ωB97M-V//ωB97X-D3(BJ) predicts that the gas-phase reaction Si(CH3)3(N(CH3)2) + Si(O)(OSiH3)3 → Si(CH2)(CH3)2(N(CH3)2) + Si(OH)(OSiH3)3 (second reactant: a molecular model of a non-bridging oxygen, which is an Si-O radical; surface modeled: silica) (remark: not checked against measurements) has a Δ‡H at 298 K (doublet PES, referenced to separated reactants) of -27.9 kJ mol⁻¹.

RPBE//rev-vdW-DF2 gives cyclo[CH2CH2CH2CH2CH2] adsorbed on Ir(211) (remark: the same calculation in rev-vdW-DF2 missed its lab check) a surface binding energy of the adsorbate, Eb (negative if bound) of 0.15 eV and a reaction energy of formation from gaseous CH₄ and gaseous H₂ of 4.26 eV.

LAK on r²SCAN geometries predicts that Ge-doped 3C-SiC (F-43m) with 3.7% of the C sites substituted (1.8×10²¹ cm⁻³) (periodic array of neutral dopants, at the undoped r2SCAN lattice, no spin-orbit coupling) (remark: not checked against measurements; the valence band edge is ill-defined) has a shift of the lowest VBM sublevel (doped − undoped) of -0.302 eV, a spectral weight w of the lowest-lying state split from the VB edge of 62 %, a ΔE on doping of the 2nd-lowest split VBM level of 0.839 eV and a spectral weight carried by the second-lowest component of the split valence band maximum of 34 %.

r²SCAN + transition-state theory with a kT/h prefactor predicts that a regular Hf-O bond near the interface of monoclinic HfO2(001) on amorphous SiO2 (0.3 Å into the monoclinic HfO2 from interface 1, total charge 0, reaction: Hf-O + HF → Hf-F + H-O) (remark: one path at one site in one model; the bonds that change differ from those named; not checked against measurements) has a common logarithm of the zero-point-corrected back-reaction rate in s⁻¹ at 125 °C of 10.0 and a common logarithm of the zero-point-corrected back-reaction rate in s⁻¹ at 400 °C of 11.4.

DD-PBE0 + transition-state theory with r²SCAN prefactors predicts that H_i in a-In-Ga-Zn-O (In:Ga:Zn = 2:2:1) (mean over sites) (remark: a learned potential made the glass; not checked against measurements) has a log10 of the intersite proton jump rate in Hz at 100 °C, lowest-barrier hop between O sites, charge state +1 of 4.9, a log10 of the intersite proton jump rate in Hz at 250 °C, lowest-barrier hop between O sites, charge state +1 of 7.1 and a log10 of the intersite proton jump rate in Hz at 400 °C, lowest-barrier hop between O sites, charge state +1 of 8.4.

ωB97X-D3(BJ) gives gaseous ScCp (name: (cyclopentadienyl)scandium) a ZPE of 2.271 eV.

r2SCAN predicts that an O atom (bonded to 2 In and 2 Zn; to 2 In and 1 Zn without the defect; 3.17 Å from the defect) at interstitial H (charge +1; as a hydroxyl; nearest metals In at 2.6 Å, Zn at 2.7 Å, Zn at 2.7 Å, Zn at 2.7 Å and Ga at 3.3 Å) in amorphous InGaZnO4 of low density (5.24 g/cm³) (remark: such values missed their lab check; a learned potential made the glass) has a ¹⁷O quadrupole coupling constant (C_Q) of -2.71 MHz and a quadrupole asymmetry parameter η of 0.25.

scalar-relativistic ωB97M-V predicts that the isolated neutral Pd–Tl diatomic system (lowest electronic state found, relative to the separate atoms) (remark: not checked against measurements; lacks spin-orbit coupling, which matters here) has an energy relative to the separated atoms at R = 1.1 Å of 200.4 eV, an energy relative to the separated atoms at R = 1.2 Å of 131.1 eV, an energy relative to the separated atoms at R = 1.3 Å of 86.52 eV, an energy relative to the separated atoms at R = 1.4 Å of 56.47 eV, an energy relative to the separated atoms at R = 1.5 Å of 36.32 eV and an energy relative to the separated atoms at R = 1.6 Å of 22.82 eV.

DD-PBE0 on HSE06 geometries predicts that the vacancy–hydrogen complex (V_O–Hᵢ) in monoclinic HfO₂ (charge -2, spin 1/2, on the O site with 4 Hf at a mean 2.20 Å, about C1 symmetry) has an integrated spin density summed over all H sites of 0.01 electrons, an integrated spin density summed over all Hf sites of 0.69 electrons and an integrated spin density summed over all O sites of 0.29 electrons.

LDA gives hexagonal wurtzite AlN containing boron on 25% of cation sites, arranged as whole columns along [0001] (stress-free, Al36B12N48 cell, single domain) (remark: not checked against measurements) a C11 of 452 GPa, a C12 of 161 GPa, a C13 of 134 GPa, a C33 of 386 GPa and a C44 of 142 GPa.

ωB97M-V//ωB97X-D3(BJ) predicts that GeH₂(PH₃)⁺ → PH₃⁺ + GeH₂ (gas phase) (remark: not checked against measurements) has a dissociation energy at 0 K of 2.97 eV.

ωB97X-D3(BJ) gives the gas-phase conversion of WF₆ to W(NH₂NH)F₅ via protonolysis by N₂H₄ with release of HF a ΔrS(298 K, 1 bar) of -6.8 J/(mol K) and a ΔZPE of reaction of -6.1 kJ mol⁻¹.

r²SCAN+rVV10 gives Ge-doped wurtzite Al₀.₇₅Sc₀.₂₅N with Ge on 6.25% of cation sites and charge-compensating vacancies on 2.08% of cation sites (stress-free, one quasi-random Al32Sc12Ge3N48 cell, single domain) (remark: this method missed its lab check) a piezoelectric strain constant d33 of 13.4 pm/V, a piezoelectric strain constant d31 of -4.6 pm/V, a piezoelectric strain constant d15 of -2.9 pm/V and a film piezoelectric modulus d33,f under substrate clamping, along c of 8.92 pm/V.

transition-state theory on HSE06-D3(BJ)//r²SCAN+rVV10 predicts that the reaction O-H* + Hf(MeCp)2Me(OMe) → O-Hf(MeCp)2(OMe)* + CH4 (Hf(MeCp)2Me(OMe) = methoxo(methyl)bis(methylcyclopentadienyl)hafnium) at a full inhibitor layer of butylphosphonic acid (bound by BuPO3H2 + OH* → PC4H10O3* + H2O; 3.4 per nm²) on amorphous SiO₂ surface with an OH density of 4.1 nm⁻² (1.45 nm² cell, gas at 10 Pa) (remark: not checked against measurements; from a constrained structure, not a true saddle; one patch of a glass that a learned potential made; the slab has a lower form; with estimated vibrations) has a log10 of the first-order rate constant for reaction of the adsorbed species, in s⁻¹, at 250 °C of -35.3.

transition-state theory on rev-vdW-DF2//r²SCAN+rVV10 gives Hf(NO3)4 adsorbed on a full inhibitor layer of (dimethylamino)trimethylsilane (bound by SiMe3(NMe2) → SiC5H14N* + ½ H2; 1.9 per nm²), less one molecule per cell, on clean Ru(0001) surface (1.57 nm² cell, gas at 10 Pa) (remark: not checked against measurements; with estimated vibrations) a lg θeq for molecular adsorption at 250 °C, with no reactions considered of 0.0.

ωB97X-D3(BJ) gives gaseous SiMe2(OSiMe3)2⁺ (doublet, cation of: octamethyltrisiloxane) a Hirshfeld q_min(CH₃) of -0.07 e, a highest sum of Hirshfeld atomic charges within one CH₃ group of 0.29 e, a lowest Hirshfeld partial charge on any Si atom of 0.45 e, a most positive Si net atomic charge by Hirshfeld partitioning of 0.56 e, a lowest Hirshfeld partial charge on any O atom of -0.35 e and a most positive O net atomic charge by Hirshfeld partitioning of -0.32 e.